Relaxed structures from a DFT study of CO adsorbed on Rh(111) precovered with 11.9 O per nm²

They can include metastable forms and reference structures, such as a clean host or a free molecule. Learned potentials proposed many of the starting structures, and made any amorphous part.

A slab (CO13Rh64), relaxed in rev-vdW-DF2 with the first 32 atoms held:
78
Lattice="10.7803 0 0 -5.3901 9.336 0 0 0 22.5" pbc="T T F"
Rh 0 1.556 6
Rh 2.695 1.556 6
Rh 5.39 1.556 6
Rh 8.085 1.556 6
Rh -1.347 3.89 6
Rh 1.347 3.89 6
Rh 4.043 3.89 6
Rh 6.738 3.89 6
Rh -2.695 6.224 6
Rh 0 6.224 6
Rh 2.695 6.224 6
Rh 5.39 6.224 6
Rh -4.043 8.558 6
Rh -1.348 8.558 6
Rh 1.348 8.558 6
Rh 4.043 8.558 6
Rh 1.347 0.778 8.2
Rh 4.043 0.778 8.2
Rh 6.738 0.778 8.2
Rh 9.433 0.778 8.2
Rh 0 3.112 8.2
Rh 2.695 3.112 8.2
Rh 5.39 3.112 8.2
Rh 8.085 3.112 8.2
Rh -1.347 5.446 8.2
Rh 1.347 5.446 8.2
Rh 4.043 5.446 8.2
Rh 6.738 5.446 8.2
Rh -2.695 7.78 8.2
Rh 0 7.78 8.2
Rh 2.695 7.78 8.2
Rh 5.39 7.78 8.2
Rh 6.74 6.995 10.342
Rh 0.006 9.333 10.348
Rh 2.688 9.331 10.345
Rh -1.349 2.338 10.39
Rh 1.35 2.336 10.379
Rh 4.05 2.339 10.387
Rh 6.738 2.327 10.375
Rh -2.688 4.662 10.37
Rh 0.008 4.674 10.375
Rh 2.689 4.673 10.377
Rh 5.384 4.665 10.373
Rh -1.345 7.004 10.392
Rh 1.349 6.999 10.423
Rh 4.042 7.001 10.388
Rh -2.694 9.332 10.381
Rh 5.391 9.332 10.379
Rh 5.406 1.611 12.614
Rh 8.064 1.61 12.62
Rh -1.419 3.909 12.608
Rh 4.098 3.903 12.607
Rh -2.771 6.239 12.592
Rh 5.449 6.238 12.595
Rh -4.047 8.479 12.598
Rh -1.361 8.57 12.605
Rh 4.047 8.573 12.612
Rh -0.005 1.544 12.685
Rh 2.687 1.544 12.687
Rh 6.731 3.884 12.652
Rh 1.338 3.896 12.755
Rh -0.059 6.23 12.777
Rh 2.735 6.226 12.765
Rh 1.339 8.591 12.885
O 1.343 0.665 13.84
O 4.071 0.787 13.824
O 9.399 0.786 13.833
O 6.733 0.955 13.91
O -0.113 3.117 13.856
O 2.791 3.116 13.857
O -1.523 5.43 13.873
O 4.198 5.425 13.869
O 1.341 5.459 13.914
O 6.726 7.004 13.936
O -0.136 7.806 13.926
O 2.817 7.802 13.92
C 6.725 3.884 14.518
O 6.721 3.893 15.664

A slab (CO13Rh64), relaxed in rev-vdW-DF2 with the first 32 atoms held:
78
Lattice="10.7803 0 0 -5.3901 9.336 0 0 0 22.5" pbc="T T F"
Rh 0 1.556 6
Rh 2.695 1.556 6
Rh 5.39 1.556 6
Rh 8.085 1.556 6
Rh -1.347 3.89 6
Rh 1.347 3.89 6
Rh 4.043 3.89 6
Rh 6.738 3.89 6
Rh -2.695 6.224 6
Rh 0 6.224 6
Rh 2.695 6.224 6
Rh 5.39 6.224 6
Rh -4.043 8.558 6
Rh -1.348 8.558 6
Rh 1.348 8.558 6
Rh 4.043 8.558 6
Rh 1.347 0.778 8.2
Rh 4.043 0.778 8.2
Rh 6.738 0.778 8.2
Rh 9.433 0.778 8.2
Rh 0 3.112 8.2
Rh 2.695 3.112 8.2
Rh 5.39 3.112 8.2
Rh 8.085 3.112 8.2
Rh -1.347 5.446 8.2
Rh 1.347 5.446 8.2
Rh 4.043 5.446 8.2
Rh 6.738 5.446 8.2
Rh -2.695 7.78 8.2
Rh 0 7.78 8.2
Rh 2.695 7.78 8.2
Rh 5.39 7.78 8.2
Rh 2.688 0.004 10.363
Rh 1.35 2.331 10.388
Rh 4.054 2.338 10.377
Rh 6.741 2.332 10.378
Rh 9.427 2.337 10.386
Rh -2.692 4.666 10.378
Rh 0.007 4.664 10.352
Rh 2.692 4.67 10.374
Rh 5.392 4.667 10.374
Rh -1.335 7.008 10.369
Rh 1.348 7.002 10.408
Rh 4.039 7.004 10.374
Rh 6.74 6.99 10.377
Rh -5.386 9.335 10.388
Rh 0.001 9.322 10.369
Rh 2.702 9.332 10.352
Rh 5.407 1.597 12.574
Rh 8.04 1.6 12.611
Rh -1.408 3.907 12.611
Rh 4.096 3.886 12.592
Rh -2.722 6.188 12.574
Rh 5.42 6.18 12.592
Rh -1.297 8.528 12.636
Rh -0.028 1.572 12.693
Rh 2.718 1.553 12.697
Rh 6.729 3.895 12.669
Rh -0.041 6.267 12.651
Rh -4.029 8.539 12.697
Rh 1.29 8.572 12.651
Rh 1.33 3.914 12.792
Rh 2.706 6.218 12.764
Rh 4.013 8.561 12.792
O 4.128 0.766 13.834
O 6.701 0.85 13.849
O -1.428 5.442 13.85
O -2.642 7.712 13.835
O 1.347 0.778 13.854
O 9.357 0.868 13.872
O -0.116 3.132 13.872
O 2.805 3.129 13.866
O 4.157 5.38 13.865
O 1.274 5.521 13.904
O 5.43 7.676 13.866
O 2.593 7.806 13.904
C 6.752 3.885 14.532
O 6.767 3.88 15.678

A slab (CO13Rh64), relaxed in rev-vdW-DF2 with the first 32 atoms held:
78
Lattice="10.7803 0 0 -5.3901 9.336 0 0 0 22.5" pbc="T T F"
Rh 0 1.556 6
Rh 2.695 1.556 6
Rh 5.39 1.556 6
Rh 8.085 1.556 6
Rh -1.347 3.89 6
Rh 1.347 3.89 6
Rh 4.043 3.89 6
Rh 6.738 3.89 6
Rh -2.695 6.224 6
Rh 0 6.224 6
Rh 2.695 6.224 6
Rh 5.39 6.224 6
Rh -4.043 8.558 6
Rh -1.348 8.558 6
Rh 1.348 8.558 6
Rh 4.043 8.558 6
Rh 1.347 0.778 8.2
Rh 4.043 0.778 8.2
Rh 6.738 0.778 8.2
Rh 9.433 0.778 8.2
Rh 0 3.112 8.2
Rh 2.695 3.112 8.2
Rh 5.39 3.112 8.2
Rh 8.085 3.112 8.2
Rh -1.347 5.446 8.2
Rh 1.347 5.446 8.2
Rh 4.043 5.446 8.2
Rh 6.738 5.446 8.2
Rh -2.695 7.78 8.2
Rh 0 7.78 8.2
Rh 2.695 7.78 8.2
Rh 5.39 7.78 8.2
Rh 9.421 2.325 10.348
Rh 2.695 -0.001 10.372
Rh 5.396 0.007 10.375
Rh 8.075 0.003 10.385
Rh 1.349 2.319 10.371
Rh 4.049 2.338 10.372
Rh 6.737 2.332 10.422
Rh -2.689 4.658 10.369
Rh -0.004 4.667 10.376
Rh 2.697 4.667 10.375
Rh 5.392 4.657 10.374
Rh -1.353 7.001 10.362
Rh 1.354 7.008 10.366
Rh 4.051 7 10.387
Rh 6.726 7.005 10.357
Rh 5.382 9.335 10.377
Rh -2.695 6.265 12.517
Rh 0.024 1.522 12.605
Rh 2.652 1.509 12.584
Rh -1.337 3.925 12.626
Rh -0.109 6.215 12.592
Rh 5.441 6.291 12.605
Rh -1.426 8.522 12.591
Rh 4.082 8.55 12.605
Rh 1.327 3.882 12.65
Rh 4.043 3.901 12.744
Rh 2.679 6.24 12.698
Rh -4.051 8.562 12.659
Rh 5.354 1.538 12.792
Rh 8.114 1.555 12.825
Rh 6.761 3.949 12.779
Rh 1.296 8.534 12.806
O 2.636 3.034 13.834
O -0.009 3.081 13.827
O 1.241 5.459 13.814
O 4.109 5.533 13.847
O 3.894 0.684 13.864
O 9.571 0.701 13.885
O 5.385 3.14 13.919
O 8.167 3.211 13.914
O 6.847 5.629 13.879
O -0.189 7.691 13.883
O 2.776 7.788 13.873
O 6.719 0.768 13.957
C -4.037 8.524 14.523
O -4.031 8.511 15.669

A slab (CO13Rh64), relaxed in rev-vdW-DF2 with the first 32 atoms held:
78
Lattice="10.7803 0 0 -5.3901 9.336 0 0 0 22.5" pbc="T T F"
Rh 0 1.556 6
Rh 2.695 1.556 6
Rh 5.39 1.556 6
Rh 8.085 1.556 6
Rh -1.347 3.89 6
Rh 1.347 3.89 6
Rh 4.043 3.89 6
Rh 6.738 3.89 6
Rh -2.695 6.224 6
Rh 0 6.224 6
Rh 2.695 6.224 6
Rh 5.39 6.224 6
Rh -4.043 8.558 6
Rh -1.348 8.558 6
Rh 1.348 8.558 6
Rh 4.043 8.558 6
Rh 1.347 0.778 8.2
Rh 4.043 0.778 8.2
Rh 6.738 0.778 8.2
Rh 9.433 0.778 8.2
Rh 0 3.112 8.2
Rh 2.695 3.112 8.2
Rh 5.39 3.112 8.2
Rh 8.085 3.112 8.2
Rh -1.347 5.446 8.2
Rh 1.347 5.446 8.2
Rh 4.043 5.446 8.2
Rh 6.738 5.446 8.2
Rh -2.695 7.78 8.2
Rh 0 7.78 8.2
Rh 2.695 7.78 8.2
Rh 5.39 7.78 8.2
Rh 0.002 -0.001 10.391
Rh 2.683 0.007 10.375
Rh 8.098 0.006 10.374
Rh -1.347 2.334 10.391
Rh 1.35 2.332 10.391
Rh 4.049 2.326 10.369
Rh 6.735 2.326 10.37
Rh -2.69 4.674 10.37
Rh 0.001 4.654 10.374
Rh 2.693 4.673 10.369
Rh 5.391 4.667 10.38
Rh -4.033 7 10.369
Rh -1.335 7.01 10.368
Rh 1.339 7.007 10.368
Rh 4.037 7.001 10.369
Rh 0 9.321 10.368
Rh 5.383 1.575 12.584
Rh 4.101 3.931 12.589
Rh 6.664 3.933 12.584
Rh -2.715 6.221 12.584
Rh 2.698 6.222 12.585
Rh 5.384 6.153 12.589
Rh -0.009 6.28 12.637
Rh -1.31 8.536 12.641
Rh 1.295 8.538 12.637
Rh -0.01 1.562 12.71
Rh 2.731 1.574 12.739
Rh 8.033 1.576 12.745
Rh -1.391 3.925 12.745
Rh 1.372 3.923 12.738
Rh -4.04 8.518 12.738
Rh 4.026 8.52 12.738
O 1.351 0.776 13.879
O 4.121 0.764 13.857
O 6.644 0.763 13.859
O 9.415 0.776 13.882
O -0.007 3.128 13.883
O 2.824 3.195 13.884
O 7.938 3.197 13.885
O -1.382 5.535 13.859
O 1.366 5.532 13.856
O 5.383 7.627 13.883
O -2.644 7.719 13.857
O 2.63 7.721 13.856
C 5.385 4.672 14.095
O 5.388 4.672 15.267

A slab (CO13Rh64), relaxed in rev-vdW-DF2 with the first 32 atoms held:
78
Lattice="10.7803 0 0 -5.3901 9.336 0 0 0 22.5" pbc="T T F"
Rh 0 1.556 6
Rh 2.695 1.556 6
Rh 5.39 1.556 6
Rh 8.085 1.556 6
Rh -1.347 3.89 6
Rh 1.347 3.89 6
Rh 4.043 3.89 6
Rh 6.738 3.89 6
Rh -2.695 6.224 6
Rh 0 6.224 6
Rh 2.695 6.224 6
Rh 5.39 6.224 6
Rh -4.043 8.558 6
Rh -1.348 8.558 6
Rh 1.348 8.558 6
Rh 4.043 8.558 6
Rh 1.347 0.778 8.2
Rh 4.043 0.778 8.2
Rh 6.738 0.778 8.2
Rh 9.433 0.778 8.2
Rh 0 3.112 8.2
Rh 2.695 3.112 8.2
Rh 5.39 3.112 8.2
Rh 8.085 3.112 8.2
Rh -1.347 5.446 8.2
Rh 1.347 5.446 8.2
Rh 4.043 5.446 8.2
Rh 6.738 5.446 8.2
Rh -2.695 7.78 8.2
Rh 0 7.78 8.2
Rh 2.695 7.78 8.2
Rh 5.39 7.78 8.2
Rh 2.69 4.671 10.314
Rh 8.082 0.001 10.358
Rh 1.35 2.332 10.382
Rh 4.04 2.337 10.37
Rh 6.747 2.329 10.419
Rh 9.43 2.336 10.358
Rh -2.692 4.674 10.363
Rh -0.001 4.668 10.384
Rh 5.386 4.668 10.37
Rh -4.037 7 10.399
Rh -1.349 7.003 10.395
Rh 1.347 7.003 10.384
Rh 4.046 7.001 10.382
Rh -5.387 9.334 10.373
Rh -2.691 9.332 10.399
Rh -0.003 9.33 10.363
Rh -0.055 1.615 12.583
Rh 5.424 1.602 12.596
Rh -1.343 3.835 12.588
Rh 6.715 3.838 12.596
Rh 1.339 3.887 12.612
Rh 4.039 3.892 12.634
Rh 2.694 6.233 12.612
Rh 1.398 8.581 12.588
Rh 3.963 8.576 12.583
Rh 2.688 1.558 12.745
Rh -2.704 6.178 12.748
Rh -0.014 6.232 12.726
Rh 5.385 6.229 12.745
Rh -1.312 8.589 12.748
Rh 8.078 1.56 12.773
Rh -4.107 8.595 12.754
O 1.366 5.435 13.834
O 1.224 0.865 13.879
O 4.135 0.853 13.891
O -1.297 2.389 13.938
O 2.681 3.148 13.857
O -1.338 5.322 13.874
O 6.719 5.329 13.891
O 4.005 5.44 13.857
O -2.712 7.79 13.887
O 0.112 7.834 13.874
O 5.253 7.844 13.879
O 2.672 9.265 13.938
C 6.483 2.481 14.127
O 6.478 2.484 15.297

A slab (O12Rh64), relaxed in rev-vdW-DF2 with the first 32 atoms held:
76
Lattice="10.7803 0 0 -5.3901 9.336 0 0 0 22.5" pbc="T T F"
Rh 0 1.556 6
Rh 2.695 1.556 6
Rh 5.39 1.556 6
Rh 8.085 1.556 6
Rh -1.347 3.89 6
Rh 1.347 3.89 6
Rh 4.043 3.89 6
Rh 6.738 3.89 6
Rh -2.695 6.224 6
Rh 0 6.224 6
Rh 2.695 6.224 6
Rh 5.39 6.224 6
Rh -4.043 8.558 6
Rh -1.348 8.558 6
Rh 1.348 8.558 6
Rh 4.043 8.558 6
Rh 1.347 0.778 8.2
Rh 4.043 0.778 8.2
Rh 6.738 0.778 8.2
Rh 9.433 0.778 8.2
Rh 0 3.112 8.2
Rh 2.695 3.112 8.2
Rh 5.39 3.112 8.2
Rh 8.085 3.112 8.2
Rh -1.347 5.446 8.2
Rh 1.347 5.446 8.2
Rh 4.043 5.446 8.2
Rh 6.738 5.446 8.2
Rh -2.695 7.78 8.2
Rh 0 7.78 8.2
Rh 2.695 7.78 8.2
Rh 5.39 7.78 8.2
Rh -4.041 6.998 10.34
Rh 2.69 9.327 10.348
Rh -1.345 2.335 10.386
Rh 1.351 2.335 10.376
Rh 4.046 2.336 10.383
Rh 6.739 2.327 10.364
Rh -2.683 4.665 10.36
Rh 0.012 4.673 10.375
Rh 2.684 4.673 10.377
Rh 5.378 4.669 10.364
Rh -1.344 7.004 10.392
Rh 1.349 6.999 10.426
Rh 4.039 7.003 10.387
Rh -2.694 9.331 10.382
Rh 0.005 9.329 10.35
Rh 5.392 9.331 10.38
Rh 6.731 3.871 12.491
Rh 5.402 1.629 12.622
Rh 8.065 1.627 12.625
Rh -1.434 3.903 12.611
Rh 4.112 3.897 12.611
Rh -2.781 6.227 12.599
Rh 5.459 6.227 12.599
Rh -4.046 8.475 12.599
Rh -1.36 8.572 12.607
Rh 4.046 8.573 12.616
Rh -0.006 1.546 12.682
Rh 2.688 1.546 12.683
Rh 1.337 3.907 12.742
Rh -0.067 6.232 12.778
Rh 2.743 6.228 12.766
Rh 1.339 8.6 12.888
O 1.342 0.665 13.836
O 4.074 0.795 13.821
O 9.394 0.795 13.829
O -0.112 3.122 13.848
O 2.789 3.121 13.849
O 6.732 0.981 13.911
O -1.538 5.416 13.875
O 4.214 5.412 13.87
O 1.342 5.461 13.909
O 6.726 6.998 13.939
O -0.137 7.809 13.927
O 2.818 7.805 13.923
